Computed values

| Formula | Symmetry | System | Functional | Remark | Result |
|---|---|---|---|---|---|
| silica | - | (001)-oriented film, around 9 angstroms thick, outermost oxygen swapped out for sulfur | MS2 | - | electron affinity (EA) 3.96 eV |
| (10-10)-oriented Cu2GaInO4 surface | P-3m1 | 10.9 Å thin film | GGA-PBE | - | theoretical energy band gap 0.38 eV |
| Hf3S5Te5Zr2 | P3m1 | scandium at the zirconium position (site 1 of 2), 25% Sc doping | r2SCAN+D3(BJ) | - | electronic DOS in a window of about ±0.4 eV centered on the Fermi energy 0.193 states/eV per atom |
| (010)-oriented MoW2 surface | Fmmm | 4.5 Å thin film | GGA-PBEsol | - | γ_surf 3.30 J/m^2 |
| AlAs2In5P4 | Cm | germanium at the phosphorus position (site 2 of 3), 1 out of 12 | PET-OMat-S (machine-learned potential) | - | ΔE_sub 1.28 eV |
| (11-20)-oriented CdMnS2 surface | R3m | 6.1 Å thin film | GGA-PBEsol | not the ground state | largest single-site spin moment (m_max) 4.175 μB |
| tantalum carbide | I4/mmm | biaxially strained by -1.6% in the (001) plane | rSCAN | - | electronic DOS in a window of about ±0.4 eV centered on the Fermi energy 0.289 states/eV per atom |
| ordered MoS1.25Se0.75 | P3m1 | tantalum at the molybdenum position (site 3 of 4), 1 out of 12 | PBE+D3(BJ) | - | ΔE_sub -0.68 eV |
| (010)-oriented PPdTe surface | Cm | 7.3 Å thin film | LDA | - | average nearest-neighbor distance ⟨d_NN⟩ 2.365 angstrom; vertical distance between the film's topmost and bottommost nuclei 6.626 angstrom; minimum nearest-neighbour distance 2.301 angstrom |
| ordered In0.5Ga1.5S3 | R3 | neutral indium self-interstitial, 30-atom supercell | GGA-PBEsol | doubtful | total spin moment per cell 0.001 μB; largest single-site spin moment (m_max) 0.000 μB |
| SnGe2C3 | Cc | B substituting for C (site 2 of 3), 1 in 18 | SevenNet-l3i5 (machine-learned potential) | - | ΔE_sub 0.14 eV |
| (110)-oriented xenotime-type scandium phosphate surface | - | 7.0 Å thin film | GGA-PBE | - | electron affinity (EA) 3.60 eV |
| In2TeSe | - | P substituting for Te in a sheet, 25% P | GGA-PBE | doubtful | electron affinity (EA) 5.28 eV |
| NbTa5 | P2/m | - | r²SCAN | - | electronic DOS in a window of about ±0.2 eV centered on the Fermi energy 1.226 states/eV per atom |
| In3Al3Se4Te2 | - | sheet | r²SCAN | - | hole conductivity effective mass (directional harmonic mean) 0.291 m₀ |
| ordered W0.75Mo0.25Si2 | Cmmm | - | PET-MAD-S 1.6 (machine-learned potential) | - | lowest Γ-point phonon frequency excluding acoustic modes (imaginary reported as negative) 122.9 cm⁻¹ |
| Al2As7Ga5 | Cm | - | GGA-PBEsol | - | lattice parameter a 6.967 angstrom; b 4.022 angstrom; lattice parameter c 23.09 angstrom |
| gallium metaphosphate | Cc | - | r2SCAN+D3(BJ) | doubtful: it includes the strain energy of another functional's geometry | formation energy -2.21 eV per atom |
| AgMg14Sb | P-6m2 | - | LDA | doubtful: the cell isn't fully relaxed | electronic DOS in a window of about ±0.4 eV centered on the Fermi energy 0.375 states/eV per atom |
| (11-20)-oriented ordered Al0.5Ga0.5N surface | P3m1 | 9.4 Å thin film | PET-OMat-S (machine-learned potential) | - | γ_surf 1.95 J/m^2 |
| OsSbSe | P21/c | (100) surface, 11.7 Å film | LDA | doubtful: the gap is so narrow that the bands may be crossed or inverted | theoretical energy band gap 0.13 eV |
| (11-20)-oriented CMo2N2Nb surface | P3m1 | 5.8 Å thin film | r²SCAN | doubtful: it includes the strain energy of another functional's geometry | γ_surf 2.82 J/m^2 |
| (100)-oriented perovskite calcium ruthenium trioxide surface | - | 5.5 Å thin film | GGA-PBE | - | work function φ 4.39 eV |
| (0001)-oriented Rh3W surface | P63/mmc | 8.7 Å thin film | LDA | doubtful: it includes the strain energy of another functional's geometry | γ_surf 2.99 J/m^2 |